First-principles data

rutile MgF2 in #136, C on the Mg site (C_Mg)
functional: hybrid DFT (HSE06)
nearest-neighbour distance dNN of C (neighbour: F), charge +2: 1.30 Å
distance of the C atom from the lattice site, charge +2: 0.54 Å
nearest-neighbour distance dNN of C (neighbour: F), charge +1: 1.32 Å
distance of the C atom from the lattice site, charge +1: 0.56 Å
nearest-neighbour distance dNN of C (neighbour: F), charge 0: 1.49 Å
distance of the C atom from the lattice site, charge 0: 0.53 Å